First-principles data

At the DFT (LDA) level, a (10-10)-oriented surface of NiCuSb2 in P-3m1 (14.0 Å film) shows a WF of 4.66 eV.